First-principles data

According to binary-encounter-Bethe (BEB) theory on G0W0 levels//ωB97X-D3(BJ), gaseous Mn(O2CH) (name: (formato)manganese) (remark: not checked against measurements) has an electron-impact total ionization cross section (TICS) at 50 eV of 8.05 Å², an electron-impact total ionization cross section (TICS) at 70 eV of 8.75 Å², an electron-impact total ionization cross section (TICS) at 100 eV of 8.87 Å², an electron-impact total ionization cross section (TICS) at 200 eV of 7.63 Å², an electron-impact total ionization cross section (TICS) at 500 eV of 4.86 Å² and an electron-impact total ionization cross section (TICS) at 1000 eV of 3.06 Å².
According to binary-encounter-Bethe (BEB) theory on G0W0 levels//ωB97X-D3(BJ), gaseous As(NH2)(NHtBu)2 (name: aminobis(tert-butylamino)arsine) (remark: not checked against measurements) has an electron-impact total ionization cross section (TICS) at 50 eV of 34.1 Å², an electron-impact total ionization cross section (TICS) at 70 eV of 35.9 Å², an electron-impact total ionization cross section (TICS) at 100 eV of 34.7 Å², an electron-impact total ionization cross section (TICS) at 200 eV of 27.3 Å², an electron-impact total ionization cross section (TICS) at 500 eV of 15.8 Å² and an electron-impact total ionization cross section (TICS) at 1000 eV of 9.56 Å².
At the binary-encounter-Bethe (BEB) theory on Hartree-Fock orbitals with an ωB97M-V threshold level, gaseous Cu(acac)(py) (name: (acetylacetonato)(pyridine)copper) (remark: not checked against measurements; its ionization threshold is unsure) shows an electron-impact total ionization cross section (TICS) at 50 eV of 25.4 Å², an electron-impact total ionization cross section (TICS) at 70 eV of 28.0 Å², an electron-impact total ionization cross section (TICS) at 100 eV of 28.3 Å², an electron-impact total ionization cross section (TICS) at 200 eV of 24.1 Å², an electron-impact total ionization cross section (TICS) at 500 eV of 15.1 Å² and an electron-impact total ionization cross section (TICS) at 1000 eV of 9.46 Å².
At the binary-encounter-Bethe (BEB) theory on G0W0 levels//ωB97X-D3(BJ) level, gaseous Ga(NEt2)2 (name: bis(diethylamido)gallium) (remark: not checked against measurements) shows an electron-impact total ionization cross section (TICS) at 50 eV of 31.0 Å², an electron-impact total ionization cross section (TICS) at 70 eV of 32.6 Å², an electron-impact total ionization cross section (TICS) at 100 eV of 31.7 Å², an electron-impact total ionization cross section (TICS) at 200 eV of 25.2 Å², an electron-impact total ionization cross section (TICS) at 500 eV of 15.0 Å² and an electron-impact total ionization cross section (TICS) at 1000 eV of 9.15 Å².
According to binary-encounter-Bethe (BEB) theory on G0W0 levels//ωB97X-D3(BJ), gaseous Ni(iPr-amd) (name: (N,N'-diisopropylacetamidinato)nickel) (remark: not checked against measurements) has an electron-impact total ionization cross section (TICS) at 50 eV of 30.8 Å², an electron-impact total ionization cross section (TICS) at 70 eV of 32.8 Å², an electron-impact total ionization cross section (TICS) at 100 eV of 32.4 Å², an electron-impact total ionization cross section (TICS) at 200 eV of 26.6 Å², an electron-impact total ionization cross section (TICS) at 500 eV of 16.2 Å² and an electron-impact total ionization cross section (TICS) at 1000 eV of 10.1 Å².
According to binary-encounter-Bethe (BEB) theory on G0W0 levels//ωB97X-D3(BJ), gaseous Re(OH)3 (name: trihydroxorhenium) (remark: not checked against measurements) has an electron-impact total ionization cross section (TICS) at 50 eV of 11.7 Å², an electron-impact total ionization cross section (TICS) at 70 eV of 12.4 Å², an electron-impact total ionization cross section (TICS) at 100 eV of 12.3 Å², an electron-impact total ionization cross section (TICS) at 200 eV of 10.2 Å², an electron-impact total ionization cross section (TICS) at 500 eV of 6.22 Å² and an electron-impact total ionization cross section (TICS) at 1000 eV of 3.83 Å².
According to binary-encounter-Bethe (BEB) theory on G0W0 levels//ωB97X-D3(BJ), gaseous AlMe2(NH3) (name: amminedimethylaluminium) (remark: not checked against measurements) has an electron-impact total ionization cross section (TICS) at 50 eV of 14.1 Å², an electron-impact total ionization cross section (TICS) at 70 eV of 14.3 Å², an electron-impact total ionization cross section (TICS) at 100 eV of 13.4 Å², an electron-impact total ionization cross section (TICS) at 200 eV of 10.2 Å², an electron-impact total ionization cross section (TICS) at 500 eV of 5.76 Å² and an electron-impact total ionization cross section (TICS) at 1000 eV of 3.44 Å².
At the binary-encounter-Bethe (BEB) theory on G0W0 levels//ωB97X-D3(BJ) level, gaseous Fe(C2H4)(CO)3 (name: tricarbonyl(ethylene)iron) (remark: not checked against measurements; a ground state's spin is unsure) shows an electron-impact total ionization cross section (TICS) at 50 eV of 16.9 Å², an electron-impact total ionization cross section (TICS) at 70 eV of 18.6 Å², an electron-impact total ionization cross section (TICS) at 100 eV of 19.0 Å², an electron-impact total ionization cross section (TICS) at 200 eV of 16.3 Å², an electron-impact total ionization cross section (TICS) at 500 eV of 10.3 Å² and an electron-impact total ionization cross section (TICS) at 1000 eV of 6.43 Å².